Calculated properties

Task: estimate the r2SCAN on r2SCAN+rVV10 geometries result for a free-standing (110) film of 8 cation layers cut from cubic (fluorite, Fm-3m) CeO2 (with 4 H2O taken up on each face per 42 Å² cell) (remark: not checked against measurements).
Answer: energy relative to the bulk cubic (fluorite, Fm-3m) phase and free H2O at 0 K -82.4 meV per cation